Computed values

Crystal & Case & Theory & Remark & Stable charge across the gap of SnO [e] \\
\hline
an O vacancy near the interface of amorphous Al2O3 on SnO(001) & 2.8 Å into the SnO from interface 2, at a site bonded to 4 Sn & r²SCAN+rVV10 & one site in one model; shallow levels aren't counted & 0.00 \\